Computed values

formation of Nb(CH₃)₃Cl and SiH₃Cl from Nb(CH₃)₃Cl₂ and SiH₃ via gas-phase abstraction by PW6B95-D3(BJ)//ωB97X-D3(BJ) (remark: the same calculation in ωB97M-V missed its lab check on transition metals' reaction enthalpies) -> heat of reaction ΔH at 298 K -79.5 kJ/mol
amorphous Si₃N₄ surface with 4.3 NH₂ and 4.3 NH groups per nm², surface N atom (bonded to 2 H and Si, and to Hf of the adsorbate; 0.1 Å above the adsorbate-free surface's top heavy atom) beside intact adsorbed HfF4, coverage 0.86 × 10¹⁴ cm⁻² by PBEsol ΔSCF on r2SCAN+rVV10 geometries (remark: its lab check passed, but had no case like this; one small patch, and a learned potential made the glass; the surface is metastable, as it has a lower form) -> N 1s BE (vs. E_vac of the adsorbate-free surface, one-point calibration to experiment) 403.45 eV, N 1s chemical shift referenced to the substrate's own N 1s line 2.28 eV
reaction Al(hfac)I2* → Al(hfac)I* + I* on Al-terminated θ-CuAl2(001), hfac: hexafluoroacetylacetonate by rev-vdW-DF2 (remark: an earlier saddle may be higher) -> dTS(Al-I), breaking bond 4.37 Å, TS imaginary mode frequency with a frozen slab (absolute value) 11 cm-1, ΔE_ZPE‡ for the forward reaction 0.00 eV
P42/nmc Hf₀.₅Zr₀.₅O₂ containing 6.25 cation% Y, compensating O vacancies on 1.56% and further uncompensated O vacancies on 1.56% of the O sites, σ = 0, single SQS configuration, Hf₁₅Zr₁₅Y₂O₆₂ by DFT (r2SCAN) (remark: the same calculation in r2SCAN+rVV10 missed its lab check; the tetragonal cell has distorted in this method) -> energy relative to the polar orthorhombic Pca2_1 phase 15.4 meV per formula unit
InGaZnO₄ (space group P2/m), Cr incorporated on the Ga sublattice, Ga and Zn ordered in rows, charge 0, spin 3/2, about Cs symmetry, nucleus: In with 6 O at 2.15 to 2.21 Å, 3.63 Å from the atom with the most spin, mean of 2 alike by hybrid DFT (HSE06) (remark: the isotropic part lacks core polarization) -> smallest-magnitude principal value of the ¹¹⁵In hyperfine tensor 14.0 MHz, A(¹¹⁵In) principal value (second largest in magnitude) 14.1 MHz, ¹¹⁵In hyperfine A-tensor eigenvalue with the largest absolute value 16.5 MHz
surface-fluorinated monoclinic HfO₂(1̄11) (F coverage: 18.3 atoms/nm²), reaction Hf* + 4 F* + 4 SiBr4(g) → Hf vacancy + HfBr4(g) + 4 SiFBr3(g) at a top Hf atom (originally bonded to already come out onto the surface, 6.3 Å from its site, and has 6 F), after surface restructuring, in a cell of 1.31 nm² by RPBE//r2SCAN+rVV10 (remark: r2SCAN+rVV10 missed its lab check on which materials etch; the surface has many rebuilt forms, and lower ones may exist; the surface is metastable, as it has a lower form) -> overall reaction energy per removed atom 0.15 eV
LaInO₃ (perovskite), Pnma, relaxed to zero stress, pseudocubic a ≤ b ≤ c, monodomain, T = 0 K, strain held fixed by r2SCAN+rVV10 with PBEsol's Born charges and ε∞ (remark: not checked against measurements) -> a-axis relative permittivity between −1 and +1 MV/cm 27.5, field-induced polarization along a at 1 MV/cm 2.35 μC/cm2, ESD at 1 MV/cm along a 1.19 J/cm³
interstitial H in non-crystalline In-Zn oxide of metal ratio In:Zn = 1:5, realization no. 2 of the 150-atom cell, electron chemical potential at the CBM, atomic reference ½H₂ by hybrid DFT (HSE06) (remark: a learned potential made the glass; the activation energy is too high, to judge by measurements) -> ΔEf(min) + ΔEm(long-range) for charge state +1 0.01 eV
amorphous In-Ga-Zn-O (In:Ga:Zn = 3:2:1), O atom (bonded to 2 Ga and 1 Zn; to 1 In, 2 Ga and 1 Zn without the defect; 2.34 Å from the defect) at an O vacancy (charge 0; the missing O was bonded to 2 In and 2 Ga; nearest metals In at 2.1 Å, In at 2.1 Å, Ga at 2.1 Å, Ga at 2.4 Å and In at 3.5 Å) by DFT (r2SCAN) (remark: such values missed their lab check; a learned potential made the glass) -> C_Q(¹⁷O) 3.81 MHz, electric field gradient asymmetry parameter 0.39
bare Co(0001) slab, C atom (in C3H7ClSi; bonded to 2 H, C and Si) of reacted Si(nPr)Cl3 (split into C3H7ClSi (on Co) and 2 × Cl (on Co)), coverage 1.19 × 10¹⁴ cm⁻² by PBEsol ΔSCF on r2SCAN+rVV10 geometries (remark: not checked against measurements; other products may be lower) -> core-level C 1s binding-energy shift (relative to C bonded to 2 H, C and Si in gaseous Si(nPr)Cl3, after adding the adsorbate-free surface's work function) -1.65 eV
wurtzite AlN, B incorporated on the Al sublattice, charge +1, spin 1/2, about Cs symmetry, nucleus: N with 1 B at 1.53 Å and 3 Al at 1.96 to 1.98 Å, 3.21 Å from the atom with the most spin, mean of 2 alike by hybrid DFT (HSE06) -> nitrogen-14 hyperfine interaction tensor eigenvalue closest to zero 0.05 MHz, principal component of A(¹⁴N) with the second-largest magnitude 0.08 MHz, ¹⁴N hyperfine A-tensor eigenvalue with the largest absolute value 3.00 MHz, core-polarization contribution to the ¹⁴N isotropic hyperfine coupling constant -0.85 MHz
2×1-reconstructed Si(100) with each dimer atom terminated by one H, reaction Si-H* + InMe3 → Si-InMe2* + CH4 (ligand exchange on a hydrogen-ended surface), lateral cell area of 1.18 nm² by transition-state theory on rev-vdW-DF2//r2SCAN+rVV10 (remark: not checked against measurements) -> log10 k_ads→TS (k in s⁻¹) at 300 °C 3.7, log10 k_ads→TS (k in s⁻¹) at 400 °C 4.9
amorphous SiO2 with 4.1 OH per nm², reaction O-H* + Ru(EtCp)(NC4H4) → O-Ru(EtCp)* + pyrrole (Ru(EtCp)(NC4H4) = (ethylcyclopentadienyl)(pyrrolyl)ruthenium) at a full inhibitor layer of bis(dimethylamino)dimethylsilane (bound by SiMe2(NMe2)2 + H* → SiC4H12N* + C2H7N; 2.1 per nm²), 1.45 nm² cell, gas at 10 Pa by transition-state theory on ωB97M-V//r2SCAN+rVV10 (remark: not checked against measurements; no saddle was found; one patch of a glass that a learned potential made; the products lie above the transition state; the slab has a lower form; with estimated vibrations) -> log10(r_net / s⁻¹) per site at 150 °C, competing reactions neglected -11.6, log10(r_net / s⁻¹) per site at 250 °C, competing reactions neglected -8.7, log10(r_net / s⁻¹) per site at 350 °C, competing reactions neglected -6.7
gaseous SnBr2, name: tin dibromide by binary-encounter-Bethe (BEB) theory on Hartree-Fock orbitals with an ωB97M-V threshold (remark: not checked against measurements) -> total EI cross section (10 eV) 0.0706 Å², total EI cross section (12 eV) 0.799 Å², total EI cross section (15 eV) 3.15 Å², total EI cross section (20 eV) 6.44 Å², total EI cross section (30 eV) 10.0 Å², total EI cross section (50 eV) 12.1 Å²
bare wurtzite ZnO(10-10), ordered monolayer of the thiol C4H10S (R-SH → RS* + H*, R = butyl, H* on a surface anion) by r2SCAN+rVV10 on rev-vdW-DF2 geometries (remark: not checked against measurements; a small difference, which magnifies errors) -> ΔE per added molecule (2.98 → 3.98 molecules/nm², ΔE < 0 favorable) -2.0 eV, ΔE per added molecule (3.98 → 4.47 molecules/nm², ΔE < 0 favorable) -1.4 eV
defect complex of Ge_Zn and H near the interface of amorphous HfO₂ on amorphous InGaZn₄O₇, 2.3 Å into the a-InGaZn₄O₇ from interface 1 by hybrid DFT (HSE06) (remark: one site in one model; not checked against measurements) -> E_reaction (passivation, H₂ reservoir) at EF = E_midgap of amorphous InGaZn₄O₇, negative for exothermic -1.99 eV
native oxide of tungsten, modeled as amorphous WO₃ with 4.1 OH per nm², reaction RuO4 → RuO4 (which only trades O with the surface, and is left with no bond to it), surface cell area 1.46 nm², p = 10 Pa by transition-state theory on ωB97M-V//r2SCAN+rVV10 (remark: r2SCAN+rVV10 missed its lab check on sticking probabilities; a product has no bond to the surface, and might desorb; its electronic state is in doubt; one patch of a glass that a learned potential made; the saddle covers only part of the step; the saddle may be that of another motion) -> log10(k_−1/s⁻¹) for the reverse step at 250 °C -1.6
cubic In₂O₃, In vacancy defect paired with Y incorporated on the In sublattice, most stable configuration on the diffusion path by DFT (r2SCAN) (remark: a rival form or path lies close; not checked against measurements) -> minimum eigenvalue of the elastic dipole tensor P(q = -3), electron chemical potential at the VBM (positive for a defect that expands the host) 10.2 eV, middle eigenvalue of the elastic dipole tensor, charge state -3, EF at the valence band maximum (positive for lattice expansion) 13.1 eV, most positive principal value of the elastic dipole tensor for charge state -3, Fermi level pinned at the VBM (positive for an expansive defect) 18.0 eV
KNa2 (space group P63/mmc), r2SCAN structure by LAK (remark: a lower, magnetic state may exist) -> Fermi velocity averaged over the Fermi surface 7.66 ×10⁵ m/s
gas-phase dissociative electron attachment e⁻ + AlCl3(NHMe2) → AlCl2(NHMe2) + Cl⁻ by B2GP-PLYP-D3(BJ)//ωB97X-D3(BJ) (remark: not checked against measurements) -> thermodynamic threshold (T = 0 K) 1.86 eV
the bcc Mo(110) / about 10 Å of melt-quenched W5Si3 / bcc Mo(110) junction, mean of 3 small samples, listed from the bottom up, close-packed rows parallel by r2SCAN + Landauer transport (remark: this method missed its lab check on sharp joins of pure metals; a learned potential made the glass; the film is partly ordered) -> RA product 2.87 fΩ m²
Al₂O₃ glass, one Kr atom, at the minimum-energy site of one simulation cell, centre 0.66 Å from the closest atom of the guest-free glass, closest contact Kr···O = 2.94 Å by r2SCAN on r2SCAN+rVV10 geometries (remark: not checked against measurements; a learned potential made the glass; bonds of the glass change) -> solution energy (relative to the free gas, negative if bound) 2.75 eV
the reaction cyclo[C(CH2)CCHCHCH]* → cyclo[C(CH)CCHCHCH]* + H* on Al/Sc-terminated Al3Sc(111) by r2SCAN+rVV10//rev-vdW-DF2 (remark: not checked against measurements) -> ΔE of reaction with adsorbates at infinite separation 0.04 eV
Ti2N (space group P42/mnm), Ag on N's site, rich limits set by the pure elements or spontaneous vacancies, ignoring other compounds by DFT (r2SCAN) (remark: not checked against measurements) -> E_sol(Ag), Ti-rich, μ_Ag = E_bulk(Ag) 4.90 eV, E_sol(Ag), N-rich, μ_Ag = E_bulk(Ag) 9.30 eV
SiI4 adsorbed on fluorinated monoclinic HfO2(-111), with 18.3 F per nm², coverage 0.76 per nm², intact by r2SCAN+rVV10 (remark: the surface is metastable, as it has a lower form) -> total Bader charge summed over the adsorbate atoms, net of nuclear charge 0.09 e, E_vac(after adsorption) − E_vac(before adsorption) -0.21 eV
CH₃CH₂CH₂CH adsorbed on the Si-terminated TiSi(210) surface (b < c < a) by RPBE//rev-vdW-DF2 (remark: the same calculation in rev-vdW-DF2 missed its lab check) -> ΔEf [CH₄(g)/H₂(g) reference] 3.51 eV
InP₃ (space group R3̄m), crystal structure from r2SCAN by r2SCAN with spin–orbit coupling + Boltzmann transport with a constant mean free path (remark: the same calculation in r2SCAN missed its lab check; the mean Hall coefficient's sign depends on the scattering that is assumed) -> low-field ordinary Hall constant at 295 K for a field applied along the a direction (positive if hole-like) 14.9 ×10⁻¹⁰ m³/C, 295 K low-field ordinary Hall coefficient (B along c, electrons negative, holes positive) 17.7 ×10⁻¹⁰ m³/C, orientation-averaged normal Hall coefficient at 295 K (low field, negative for n-type conduction) 15.8 ×10⁻¹⁰ m³/C
gas-phase reaction CHCl3 → CCl3 + H by PBE0-D3(BJ) -> bond dissociation enthalpy at 298 K 369.3 kJ/mol, reaction entropy at a temperature of 298 K and a pressure of 1 bar 121 J/(mol K)
gaseous NMe, name: methylnitrogen by ωB97M-V//ωB97X-D3(BJ) -> GS spin multiplicity 3
HfO₂ in the monoclinic P21/c phase, La substituting on 12.5% of cation sites and F on 6.25% of anion sites, σ = 0, single SQS configuration, Hf₂₈La₄O₆₀F₄ by DFT (PBEsol) (remark: not checked against measurements) -> energy relative to the polar orthorhombic Pca2_1 phase -34.1 meV per formula unit
single K atom on freestanding 1H-phase MoS₂ monolayer with two S vacancies on opposite faces at nearest sites by rev-vdW-DF2 on r2SCAN+rVV10 geometries (remark: the same calculation in r2SCAN+rVV10 missed its lab check) -> adsorption energy at the most stable site, relative to the isolated atom (positive = bound) 2.60 eV, ETS − E_free atom for penetration through the sheet 4.99 eV, most favorable site energy, adatom on the perfect sheet as reference -0.98 eV, saddle-point energy for permeation through the sheet, relative to an adatom on the pristine sheet 6.60 eV
interstitial H in amorphous In-Zn oxide (In:Zn = 2:1), mean over sites by DFT (r2SCAN) (remark: a learned potential made the glass; not checked against measurements; some of its traps are shallow in r2SCAN, and may ionise in a larger cell) -> energy of a hydroxyl group with two neighbouring trapped electrons, referenced to the hydride (net charge -1) -0.51 eV